First-principles data

Fe substituting for Mn in L12 MnPt3 in Pm-3m (1 in 8) was studied in SOGGA (remark: doubtful), where its DOS near E_F (about ±0.4 eV) equals 0.787 states/eV per atom.

Within DFT (r2SCAN), neutral Vac_Ru (14-fold site) in tetragonal Al5Ni2RhRu2 in No. 99 (40-atom cell) is found to have a DOS near E_F (about ±0.4 eV) of 0.387 states/eV per atom.